Calculated properties

| Crystal | Space group | Case | Functional | Optical dielectric constant (AMSET input) |
|---|---|---|---|---|
| Cs4 Sn1 Te4 | I4̄2m | temperature: 300, carriers: electrons, doping: 19 | r²SCAN | 4.1 |